formula  space group  case  functional  remark  result
Ti2WHfO8  Cmmm  (100) slab, 9.9 Å thin film  HSE  doubtful: it includes the strain energy of another functional's geometry  surface energy γ 0.8 J/m2
SnGaBaSb3  P21/m  (010) slab, 6.7 Å thin film  r²SCAN  -  near-Fermi-level density of states (DOS, window half-width ≈ 0.2 eV) 0.377 states/eV per atom
Cs4HBr3  Cmmm  Te(Br) (site 1 of 2), 5.56% Te doping  GGA-PBEsol  -  cell spin magnetic moment 1 μ_B; largest local magnetic moment (spin contribution) 0.549 μ_B
Cu2RbI3  Pnma  -  HSE  -  average volume per atom 36 Å^3/atom
BiInS2  C2/m  (010) slab, 7.4 Å thin film  SevenNet-l3i5 (machine-learned potential)  -  surface energy γ 0.2 J/m2
Zn2HgS2Te  Imm2  (100) slab, 8.0 Å thin film  HSE  -  theoretical lowest direct bandgap 2.422 eV
Cu3Ni2Pt  R-3m  (0001) slab, 6.3 Å thin film  r2SCAN+rVV10  doubtful  net magnetic moment μ 0.3 Bohr magnetons per atom
BiTi5Mg3O15  P1  near pair  r²SCAN  -  energy change ΔE on forming the pair from isolated defects -0.768 eV